Calculated properties

At the r2SCAN meta-GGA level, CoGa2S4 (I-42m) (at 600 K) shows a 50% thermal conductivity accumulation frequency at 100 nm grain size of 69 cm⁻¹ and a 90% thermal conductivity accumulation frequency at 100 nm grain size of 125 cm⁻¹. According to r2SCAN meta-GGA, ZnMgS2 (Pmn21) (evaluated at temperature T = 300 K) has a 50% thermal conductivity accumulation frequency at 100 nm grain size of 80 cm⁻¹ and a 90% thermal conductivity accumulation frequency at 100 nm grain size of 152 cm⁻¹. According to r2SCAN+U, Ca2W3O8 (Cm) (at 300 K) has a 50% thermal conductivity accumulation frequency at 100 nm grain size of 76 cm⁻¹ and a 90% thermal conductivity accumulation frequency at 100 nm grain size of 176 cm⁻¹. At the r2SCAN+rVV10 level, FeKSe2 (C2/c) (evaluated at temperature T = 300 K) shows a 50% thermal conductivity accumulation frequency at 100 nm grain size of 48 cm⁻¹ and a 90% thermal conductivity accumulation frequency at 100 nm grain size of 255 cm⁻¹. According to r2SCAN+rVV10, I-copper(I) tetrathiomolybdate (evaluated at temperature T = 300 K) has a 50% thermal conductivity accumulation frequency at 100 nm grain size of 66 cm⁻¹ and a 90% thermal conductivity accumulation frequency at 100 nm grain size of 134 cm⁻¹. At the r2SCAN meta-GGA level, IrHfBiO6 (P-31c) (evaluated at temperature T = 300 K) shows a 50% thermal conductivity accumulation frequency at 100 nm grain size of 49 cm⁻¹ and a 90% thermal conductivity accumulation frequency at 100 nm grain size of 279 cm⁻¹. At the r2SCAN meta-GGA level, Al2SnB2O6F2 (I41/amd) (evaluated at temperature T = 600 K) shows a 50% thermal conductivity accumulation frequency at 100 nm grain size of 69 cm⁻¹ and a 90% thermal conductivity accumulation frequency at 100 nm grain size of 314 cm⁻¹. At the r2SCAN+U level, Sr6MnInB6O18 (P-1) (evaluated at temperature T = 300 K) shows a 50% thermal conductivity accumulation frequency at 100 nm grain size of 60 cm⁻¹ and a 90% thermal conductivity accumulation frequency at 100 nm grain size of 157 cm⁻¹. At the r2SCAN meta-GGA level, Cr3Ag2SbS8 (R-3m) (evaluated at temperature T = 300 K) shows a 50% thermal conductivity accumulation frequency at 100 nm grain size of 61 cm⁻¹ and a 90% thermal conductivity accumulation frequency at 100 nm grain size of 203 cm⁻¹. According to r2SCAN+rVV10, KRb3S2 (P-4m2) (evaluated at temperature T = 300 K) has a 50% thermal conductivity accumulation frequency at 100 nm grain size of 40 cm⁻¹ and a 90% thermal conductivity accumulation frequency at 100 nm grain size of 72 cm⁻¹. According to r2SCAN meta-GGA, MgIn4SnS8 (R3m) (at 300 K) has a 50% thermal conductivity accumulation frequency at 100 nm grain size of 37 cm⁻¹ and a 90% thermal conductivity accumulation frequency at 100 nm grain size of 98 cm⁻¹. At the r2SCAN meta-GGA level, sodium stannate (C2/c) (evaluated at temperature T = 600 K) shows a 50% thermal conductivity accumulation frequency at 100 nm grain size of 83 cm⁻¹ and a 90% thermal conductivity accumulation frequency at 100 nm grain size of 237 cm⁻¹.